Simulation summary

DFT (r2SCAN) gives an O atom (bonded to 1 Ga and 2 Zn; to 2 Ga and 2 Zn without the defect; 1.68 Å from the defect) at interstitial H (charge -1; as a hydroxyl; nearest metals Ga at 2.2 Å, Zn at 2.3 Å, Ga at 2.7 Å, Ga at 2.7 Å and In at 3.0 Å) in glassy InGaZnO₄ (remark: such values missed their lab check; a learned potential made the glass; metals trap two of the electrons, and in HSE06 such forms are almost never as stable as charge +1) a NQCC C_Q for ¹⁷O of 4.21 MHz and a quadrupolar asymmetry parameter ηQ of 0.79.